Calculated properties

Q: What does LAK on r2SCAN geometries give for a hydroxyl's O at an O vacancy holding two H (charge +2) in amorphous mixed oxide of indium, gallium and zinc in the atomic proportions 2:1:2 (remark: such values missed their lab check; a learned potential made the glass; some sites aren't minima in HSE06)?
A: The size of the quadrupole coupling C_Q of ¹⁷O (mean over 4 sites) is 4.53 MHz, the size of the quadrupole coupling C_Q of ¹⁷O (lowest of 4 sites) is 3.58 MHz, the size of the quadrupole coupling C_Q of ¹⁷O (highest of 4 sites) is 5.28 MHz and the scatter (1σ) of the size of the quadrupole coupling C_Q of ¹⁷O (over 4 sites) is 0.74 MHz.

Q: What does TASK give for oxygen vacancy near the Al$_2$O$_3$/GaN(0001) interface (1.1 Å into amorphous Al$_2$O$_3$ from interface 2 (N face, (000$\bar{1}$), of GaN), site bonded to 3 Al) (remark: one site in one model; the defect moves or rebonds away from this site; not converged with the cell's size; the same calculation in HSE06 missed its lab check)?
A: The effective correlation energy U (charge -1) is 0.40 eV.

Q: What does rev-vdW-DF2 give for the reaction Nb(CH3)2Cl* → Nb(CH3)2* + Cl* on Si-terminated NbSi2(10-12) (remark: this method puts whole depositions too far uphill; the surface itself rearranges; a bond is so stretched that an adsorbate may be little more than its pieces)?
A: The reaction energy (each species adsorbed separately) is 0.00 eV.

Q: What does r2SCAN+rVV10 give for a free-standing Hf$_{0.5}$Zr$_{0.5}$O$_2$ slab (parent phase: antipolar orthorhombic Pbca, orientation: (010), cation layers: 8) (indexing cell: 10.0 × 5.2 × 5.1 Å, cation order: alternating Hf/Zr planes, adsorbates: none) (remark: not checked against measurements)?
A: The mean bond length of O bound to 2 cations (at the face with the lower vacuum level) is 1.99 Å, the mean Bader charge of O bound to 2 cations (at the face with the lower vacuum level) is -1.23 e, the mean bond length of O bound to 3 cations (at the face with the lower vacuum level) is 2.14 Å and the mean Bader charge of O bound to 3 cations (at the face with the lower vacuum level) is -1.34 e.

Q: What does LAK + Boltzmann transport with a constant mean free path give for ScPt$_2$In (Fm$\bar{3}$m) (r²SCAN geometry) (remark: not checked against measurements; the lattice has imaginary phonons at 295 K in one or more functionals)?
A: The transverse orbital magnetoresistance Δρ/ρ (averaged over three axes, with field times mean free path at 100 T nm) is 1.2 %, the transverse orbital magnetoresistance Δρ/ρ (averaged over three axes, with field times mean free path at 1000 T nm) is 33 %, the longitudinal orbital magnetoresistance Δρ/ρ (averaged over three axes, with field times mean free path at 100 T nm) is 0.37 % and the longitudinal orbital magnetoresistance Δρ/ρ (averaged over three axes, with field times mean free path at 1000 T nm) is 8.7 %.

Q: What does DFT-r2SCAN give for Zn$_\text{La}$ in hexagonal La$_2$O$_3$ (total magnetization (μB): 0 for q = -1, 1 for q = -2) (remark: one charge is never the lowest (negative U); such energies were too low in their lab check)?
A: The vertical photoionization energy (electron release from charge -2) is 1.56 eV.

Task: estimate the optB88-vdW//rev-vdW-DF2 result for the reaction H2* → 2 H* on Al/Sc-terminated Al3Sc(111) precovered with 13.8 N per nm² (A = 1.16 nm²) (remark: not checked against measurements; the surface itself rearranges; the layer rearranges into a lower form than its reference; the layer is metastable).
Answer: reaction energy (each species adsorbed separately) -1.51 eV

Q: What does HSE06 on r2SCAN geometries give for an In atom (neighbours O at 2.06, 2.09, 2.17, 2.19 and 2.24 Å; nearest metal Ga at 2.71 Å; 4.98 Å from the defect) at an O vacancy (charge +1; the missing O was bonded to 1 Ga and 3 Zn; nearest metals Zn at 1.8 Å, Zn at 1.8 Å, Zn at 2.1 Å, Ga at 2.7 Å and In at 3.5 Å) in amorphous In-Ga-Zn oxide (In:Ga:Zn = 1:2:1) (remark: not checked against measurements; a learned potential made the glass; it may ionize in a larger cell; this method's Ga and In couplings were 30 to 70% too small in two measured radicals; the isotropic part lacks core polarization; this form is never the stable one in HSE06)?
A: The isotropic ¹¹⁵In hyperfine coupling is 123 MHz, the principal ¹¹⁵In hyperfine value (smallest in size) is 121 MHz, the principal ¹¹⁵In hyperfine value (middle in size) is 122 MHz and the principal ¹¹⁵In hyperfine value (largest in size) is 126 MHz.

Q: What does RPBE ΔSCF on r2SCAN+rVV10 geometries give for an O atom (bonded to Mo, and to Ir of the surface) of intact adsorbed MoO2Cl2 on bare Ir(111) (coverage 0.98 per nm²) (remark: its lab check passed, but had no case like this; partly dissociated, with a bond stretched by over 18%; at best metastable, as a reacted form is lower)?
A: The core-level O 1s binding energy (from the Fermi level, calibrated to one measured line) is 529.72 eV.

Q: What does B2GP-PLYP-D3(BJ)//ωB97X-D3(BJ) give for gaseous Si(OMe)3(OPh) (name: trimethoxy(phenoxy)silane) (remark: not checked against measurements)?
A: The vertical ionization energy is 8.46 eV and the adiabatic ionization energy is 7.96 eV.

Q: What does DFT (LDA) give for (Mg, O)-codoped rock-salt Al$_{0.75}$Sc$_{0.25}$N with 4.17% of the cations replaced by Mg and 4.17% of the anions by O (no applied stress, one SQS realization with cell contents Al$_{34}$Sc$_{12}$Mg$_2$N$_{46}$O$_2$) (remark: the same calculation in HSE06 missed its lab check)?
A: The calculated band gap (counting any defect levels) is 1.71 eV.

Task: estimate the RPBE//rev-vdW-DF2 result for the reaction Ru(CH$_2$CHCHCH$_2$)* + O* → Ru(CH$_2$CHCCH$_2$)* + OH* on the Ru(10$\bar{1}$5) surface (remark: this method puts whole depositions too far uphill).
Answer: reaction energy (each species adsorbed separately) 0.58 eV

Q: What does PBE0-D3(BJ)//ωB97X-D3(BJ) give for the gas-phase dissociation nBuOH → CH2CH2OH + C2H5 (parent molecule: 1-butanol) (remark: not checked against measurements)?
A: The bond dissociation energy at 0 K is 3.59 eV.

Q: What does r2SCAN+rVV10 give for the 180° domain wall on (010) in polar orthorhombic (Pca21) HfO$_2$ (tetragonal pattern retained, polar layers in registry, -2% biaxial strain perpendicular to the polar axis) (remark: not checked against measurements)?
A: The calculated band gap (of a single domain, on the supercell's k-mesh) is 4.97 eV, the calculated band gap (with the walls, on the supercell's k-mesh) is 4.86 eV, the valence band edge relative to a single domain's is 0.13 eV and the conduction band edge relative to a single domain's is 0.02 eV.

Q: What does DFT-HSE06 give for a C dangling bond (backed by three Si, a C adatom over a second-layer C) with N in place of the C near the interface of SiO2 on the polar faces of 4H-SiC (depth 0.4 Å from interface 1 into amorphous SiO$_2$, 4H-SiC Si face (0001)) (remark: one site in one model; this method missed its lab check)?
A: The isotropic Si-29 hyperfine coupling of the atom with the most spin (charge state -1) is -532.5 MHz.

Task: estimate the rev-vdW-DF2 result for the SiHI* ⟶ SiI* + H* dissociation on the mixed Ru/Si-terminated (110) facet of RuSi (CsCl type) (remark: not checked against measurements).
Answer: reaction energy (each species adsorbed separately) 0.00 eV

Task: estimate the LAK on r2SCAN geometries result for an O atom (bonded to 3 In; 3.89 Å from the defect) at interstitial H (charge -1; as H on metal; nearest metals In at 1.9 Å, In at 1.9 Å, Zn at 2.8 Å, Zn at 2.9 Å and In at 3.1 Å) in amorphous In-Zn mixed oxide with a molar In-to-Zn ratio of 5:1 (remark: such values missed their lab check; a learned potential made the glass; usually not the lowest form at this charge; includes a lasting rearrangement of the glass).
Answer: quadrupole coupling C_Q of ¹⁷O 4.25 MHz

Q: What does DFT-r2SCAN give for Rh on Si's site in 4H-SiC (P63mc) (in its lowest form at each charge) (remark: not checked against measurements)?
A: The relaxation volume (charge 0) is 5.3 Å³, the slope of the formation energy with tensile biaxial strain in the (001) plane (charge 0) is -73 meV/% and the slope of the formation energy with tensile strain under uniaxial stress along [100] (charge 0) is -29 meV/%.

Q: What does HSE06+rVV10 on r2SCAN+rVV10 geometries give for an Ga adatom on suspended graphene with a V$_4$ vacancy (a C atom plus its three nearest neighbours) (remark: the same calculation in r2SCAN+rVV10 missed its lab check)?
A: The binding energy (at its deepest site, against the free atom, positive if bound) is 2.69 eV, the energy relative to the free atom (at the transition state for passing through) is -0.80 eV, the energy relative to an adatom on the pristine sheet (at its deepest site) is -1.69 eV and the energy relative to an adatom on the pristine sheet (at the transition state for passing through) is 0.20 eV.

Task: estimate the rev-vdW-DF2 result for an overlayer of CH$_2$CHCH$_2$ on Si-terminated MnP-type RhSi(011) (axes b < a < c) (A = 1.58 nm²).
Answer: work function (0.6 per nm²) 4.41 eV, mean Bader charge per adsorbate (0.6 per nm²) -0.64 e, work function (1.9 per nm²) 4.19 eV, mean Bader charge per adsorbate (1.9 per nm²) -0.96 e, work function (2.5 per nm²) 4.08 eV and mean Bader charge per adsorbate (2.5 per nm²) -1.05 e

Task: estimate the r2SCAN on PBEsol geometries result for randomly placed Hf atoms on Si sites in HfSi$_2$ (Cmcm) (concentration 9% on the silicon sublattice, 5.9 per 100 sites overall) (remark: many defects may have changed form on relaxing; a cell changed shape, which a film might not allow).
Answer: rough share of the projected density of states at the Fermi level (on Hf) 77 % and rough share of the projected density of states at the Fermi level (on Si) 23 %

Q: What does RPBE//rev-vdW-DF2 give for the reaction H2* + Cl* → HCl* + H* on Al-terminated Al3Ti(110) (remark: not checked against measurements)?
A: The reaction energy (each species adsorbed separately) is 1.10 eV.

Q: What does ωB97M-V//ωB97X-D3(BJ) give for gaseous BF2I (name: difluoroiodoborane)?
A: The vertical ionization energy is 10.35 eV and the adiabatic ionization energy is 10.11 eV.

Task: estimate the HSE06 on r2SCAN geometries result for a Zn atom (bonded to 5 O at 1.95 to 2.12 Å) in low-density a-InGaZnO$_4$ (ρ = 5.24 g/cm³) (non-defective cell, melt-quench realization 7) (remark: such values missed their lab check; a learned potential made the glass).
Answer: quadrupole coupling C_Q of ⁶⁷Zn 9.2 MHz